Computed values

Calculations on Z phase (TaCrN) with PBEsol+DMFT yield a maximum long-time d-shell magnetic moment in the paramagnetic phase of 0.116 Bohr magnetons, a max. d-shell μ_inst of 1.872 Bohr magnetons and a mass enhancement m*/m of 1.198.
With PBEsol+DMFT, we obtain for NiCu3 [C2/m, No. 12] a maximum long-time d-shell magnetic moment in the paramagnetic phase of 0.178 Bohr magnetons, a max. d-shell μ_inst of 0.993 Bohr magnetons and a mass enhancement m*/m of 1.601.